Computed values

At the Meep, on r2SCAN level, NaTl (Fd-3m) shows a dense-line contrast of the mask of 95.3 % and a mask-induced best-focus difference between two pitches of 20.4 nm.
At the r²SCAN level, Mn<sub>2</sub>InCr<sub>3</sub>Se<sub>8</sub> (R-3m, rhombohedral) shows a shear modulus of 28 GPa and an E-modulus of 74 GPa.
At the r²SCAN level, the (100) face of Na<sub>2</sub>Y<sub>2</sub>O(BO<sub>3</sub>)<sub>2</sub> (P2<sub>1</sub>/c, monoclinic) shows an ionization potential (IP) of 4.2 eV.
At the AMSET in r2SCAN with spin-orbit coupling level, FeSi-type RuSi (P213) (temperature: 300, carriers: electrons, doping: 19) shows an electron mobility at 300 K (AMSET) of 114 cm²/Vs, an n-type Seebeck coefficient S (10¹⁹ cm⁻³, 300 K, AMSET) of -342 uV/K and an n-type PF_max at 300 K calculated with AMSET of 459.4 μW/(cm K²).
According to rev-vdW-DF2, Sc<sub>2</sub>N (R-3m, rhombohedral) has a calculated energy band gap of 0.0 eV.
At the AMSET, without screening, in r2SCAN with spin-orbit coupling level, Ta<sub>2</sub>Ni<sub>3</sub>Se<sub>8</sub> (Pbam, orthorhombic) (temperature: 300, carriers: holes, doping: 19) shows an AMSET-calculated hole mobility μ<sub>h</sub> at 300 K of 17 cm²/Vs, a S (AMSET, p = 10¹⁹ cm⁻³, T = 300 K) of 490 uV/K and a peak thermoelectric power factor (PF) for holes calculated with AMSET at 300 K of 17.3 μW/(cm K²).
According to r²SCAN, Hf<sub>2</sub>ZrGe<sub>2</sub> (P4/mbm, tetragonal) has a shear modulus of 89 GPa and an E-modulus of 220 GPa.
According to r2SCANh, Sr<sub>2</sub>Ti<sub>6</sub>O<sub>11</sub>N<sub>2</sub> (C2/m, monoclinic) (remark: without LO-TO splitting) has a highest phonon wavenumber at q = 0 (without LO–TO splitting) of 910 cm-1.
At the BSE on r2SCAN level, wurtzite-stannite Cu<sub>2</sub>CdGeS<sub>4</sub> (Pmn2<sub>1</sub>, orthorhombic) shows a linear dichroism at the S 1s absorption edge of 0.22 Mb and an energy of the first S K-edge peak below the conduction band minimum (BSE) of 0.3 eV.
At the Meep, on r2SCAN level, Sr3Ru2O7 (I4/mmm) shows a WGP extinction ratio at 248 nm of 10.2 dB and a TM transmittance of the wire-grid polarizer at 248 nm of 65 %.
According to GGA-PBEsol, Rh<sub>13</sub>Pt<sub>3</sub> (Amm2, orthorhombic) has a bulk modulus B<sub>0</sub> of 295 GPa.
At the ensemble Monte Carlo (on r2SCAN's valleys corrected by HSE06, with an input set by hand) level, BaGa<sub>2</sub>GeS<sub>6</sub> (P1, triclinic) (bands: hse06, direction: fastest, kelvin: 300, field: 100, length: 50, deformation: 0.5) (remark: with an input chosen by hand, still rising where the simulation ends) shows a peak electron drift velocity of 0.71 10⁷ cm/s.
At the r²SCAN level, the (10-11) face of SrMg<sub>2</sub>Bi<sub>2</sub> (P-3m1, trigonal) shows an ionization potential (IP) of 3.9 eV.
According to r2SCAN+rVV10, NaReO4 (I41/a) has a maximum acousto-optical figure of merit n⁶p²/(ρv³) for longitudinal sound waves of 15.54 10⁻¹⁵ s³/kg, a max. Brillouin FOM (n⁷p²/ρv) of 291 10⁻⁹ m² s/kg, a pressure coefficient of the mean refractive index of 19.93 10⁻³ per GPa and a max. stress optical coefficient (SOC) of 8.29 per TPa.
According to r²SCAN, LiPd<sub>6</sub>Te (I4/mmm, tetragonal) has an atomic volume of 15 A^3/atom.
At the r²SCAN level, TiRh3 (Pm-3m) shows an imaginary part of the interband dielectric function averaged over 800–2500 nm of 42.6, an average 700–1350 nm optical absorption per particle volume for a small spherical nanoparticle in water of 2.9 μm² per μm³ and an average 400–700 nm optical absorption per particle volume for a small spherical nanoparticle in water of 6.4 μm² per μm³.
At the r²SCAN level, the (110) face of Cu<sub>2</sub>GaBSe<sub>4</sub> (I-4, tetragonal) shows a surface energy per unit area of 0.4 J/m².
At the r2SCAN+rVV10 level, AgGa5Te8 (P-42m) shows an E<sub>f</sub> of -0.4 eV per atom.
According to r²SCAN, ZnIn<sub>2</sub>SnSb<sub>4</sub> (I-42m, tetragonal) has a calculated energy band gap of 0.0 eV.
At the HSE level, chalcopyrite MgSiAs<sub>2</sub> shows an atomic volume of 23 A^3/atom.
At the HSE level, CaZnO2 (R-3m) shows a total magnetic moment per atom of 0.0 Bohr magnetons per atom.
According to r²SCAN, full-Heusler Fe<sub>2</sub>TiSi has an E<sub>f</sub> of -0.5 eV per atom.
At the GGA-PBEsol level, Y<sub>4</sub>Co<sub>3</sub>Cu (Pmm2, orthorhombic) shows a shear modulus of 25 GPa and an E-modulus of 69 GPa.
At the r²SCAN level, CaTiGe<sub>2</sub>O<sub>6</sub> (P-1, triclinic) (no spin) shows a density of 4.01 g/cm^3 and a cohesive energy of 5.67 eV per atom.